Computed values

Q: What does PET-MAD-S 1.6 (machine-learned potential) give for ZnAl6SiN8 (space group P-42m)?
A: The enthalpy of formation is -1.4 eV atom⁻¹.

Q: What does DFT-PBEsol give for Zr2VC3 (space group P-3m1)?
A: The average DOS within approximately ±0.2 eV of the Fermi level is 0.405 states/eV per atom, the Voigt–Reuss–Hill shear modulus is 179.1 GPa, the polycrystalline Young's modulus (Hill) is 436.1 GPa, the elastic stiffness constant C11 is 482.3 GPa, the elastic stiffness constant C12 is 135.4 GPa and the elastic stiffness constant C13 is 150.3 GPa.

Q: What does PET-OMat-S+D3(BJ) (machine-learned potential) give for monoclinic ordered In0.2Al0.8Sb (space group Cm, monoclinic)?
A: The Debye temperature derived from elastic moduli is 251.8 K.

Task: estimate the DFT-PBEsol result for tetragonal Bi2O2Se (space group I4/mmm, tetragonal) (biaxially strained by +3% in the (110) plane) (remark: without LO-TO splitting).
Answer: highest phonon wavenumber at q = 0 (without LO–TO splitting) 446 1/cm

Q: What does PET-MAD-S 1.6 (machine-learned potential) give for hexagonal Ti2ZnN (space group P63/mmc, hexagonal) ((0001) plane strained biaxially by +2%, remaining dimensions unchanged) (remark: without LO-TO splitting)?
A: The highest phonon wavenumber at q = 0 (without LO–TO splitting) is 583 1/cm.

Q: What does DFT (LDA) give for tetragonal Ir2ZnGe (space group P4/mmm, tetragonal)?
A: The average volume per atom is 13 Å³/atom.

Task: estimate the DFT-r2SCAN result for trigonal LaAu2AgZn2 (space group P-3m1, trigonal) (remark: doubtful).
Answer: ρλ product along [001] 17.64 10⁻¹⁶ Ω m²

Task: estimate the vdW-DF-cx result for tetragonal ordered Rb0.5K0.5PbSb (space group P4mm, tetragonal).
Answer: average volume per atom 40 Å³/atom

Task: estimate the DFT-PBEsol result for hexagonal Hf4CuZnN2 (space group P-6m2, hexagonal).
Answer: average volume per atom 15 Å³/atom

Q: What does DFT-r2SCAN give for hexagonal ordered V2Si0.5Sn0.5C (space group P-6m2, hexagonal) (constrained to the V4GaSnC2 lattice)?
A: The minimum optical phonon frequency ω_min at the Γ point (imaginary modes negative) is 79.65 1/cm.

Task: estimate the PET-OMat-S (machine-learned potential) result for orthorhombic TaMoPtNi (space group Pmmm, orthorhombic).
Answer: minimum optical phonon frequency ω_min at the Γ point (imaginary modes negative) 110.3 1/cm

Task: estimate the DFT-r2SCAN result for orthorhombic TaO2F (space group Imma, orthorhombic).
Answer: enthalpy of formation -3.2 eV atom⁻¹

Task: estimate the PET-OMat-S (machine-learned potential) result for trigonal Sn6SiC (space group P3m1, trigonal) ((0001) plane strained biaxially by +1.5%, remaining dimensions unchanged).
Answer: total energy per atom referenced to zero strain 3.752 meV per atom and direction-averaged in-plane stress σ_ip (positive for tension) 1.347 GPa

Task: estimate the DFT-HSE06 result for cubic ZrAuCu4 (space group F-43m, cubic) (biaxially strained by -0.8% in the (111) plane).
Answer: calculated VBM–CBM gap 0.0 eV

Task: estimate the DFT-PBEsol result for InGaBP3 (space group P63mc) (-1% biaxial strain in the (0001) plane).
Answer: total energy per atom referenced to zero strain 2.051 meV per atom and direction-averaged in-plane stress σ_ip (positive for tension) -1.690 GPa

Q: What does DFT-r2SCAN give for orthorhombic HfIrCu (space group Cmcm, orthorhombic) (biaxially strained by -0.75% in the (010) plane)?
A: The a-axis length is 4.160 Å, the b is 9.174 Å, the lattice parameter c is 5.019 Å, the ρ_calc is 15.06 g cm⁻³, the average nearest-neighbor distance is 2.602 Å and the smallest first-neighbour distance of hafnium is 2.703 Å.